{"formula": "TiMn2Ga", "sg": "Fm-3m", "case": "on the lattice of TiRu2Ga", "xc": "r²SCAN", "remark": "doubtful", "density of states within about 0.2 eV of the Fermi energy [states/eV per atom]": 0.718, "mean Fermi velocity ⟨vF⟩ [10⁵ m/s]": 4.100, "degree of spin polarisation around EF [%]": -24.99, "GH [GPa]": 60.06, "Young's modulus (Voigt–Reuss–Hill average) [GPa]": 147.6, "elastic tensor component C11 [GPa]": 130.0}